crystal	method	remark	log10 of the thermal desorption rate constant k_des in s⁻¹ at 200 °C	log10 of the thermal desorption rate constant k_des in s⁻¹ at 300 °C	log10 of the thermal desorption rate constant k_des in s⁻¹ at 400 °C
SiF2I2 adsorbed on Si-terminated tetragonal MoSi2(112)	detailed balance with unit sticking on r²SCAN+rVV10//rev-vdW-DF2	the same calculation in rev-vdW-DF2 missed its lab check on binding energies	11.7	12.6	13.1